Calculated properties

PBEsol predicts that Ti3Mo2C2N3 in R3m, no. 160 (at 16 GPa) has a density of states within about 0.2 eV of the Fermi level of 0.404 states/eV per atom. AM05 predicts that Pt7In3 in C2/m, no. 12 (+1.6% axial strain in the [010] direction) has a theoretical band gap of 0.00 eV. HSE06 gives Ir3RhPt2 in P3m1, no. 156 a volume of 14.4 Å³ per atom. r²SCAN gives CaSc2HfO6 in P-6m2, no. 187 a density of 5.060 g/cm³, a mean distance to the nearest neighbour of 2.054 Å, a lattice constant a of 3.558 Å, a lattice constant c of 12.11 Å and a mean distance from the Sc site to its 3 nearest neighbours of 2.112 Å. PBEsol gives La2Rh4FeSb3 in P-4m2, no. 115 a transverse speed of sound in a polycrystal of 2.216 km/s and an elastic Debye temperature of 272.4 K. HSE12s gives Pb2Hg3SSe4 in R3m, no. 160 (remark: doubtful: the cells may differ in a second way, such as a distortion that only some of them made, so their differences needn't come from the stated change) a theoretical smallest direct gap of 1.161 eV. rVV10 gives C18H12N4 in P-1 (-1.5% biaxial strain in the (001) plane) (remark: doubtful) a mean electron mass of 1.32 electron masses. HSE06 predicts that Zr2CrN in P63/mmc, no. 194 (remark: not the ground state; doubtful: it includes the strain energy of another functional's geometry) has an energy of formation of -0.73 eV per atom.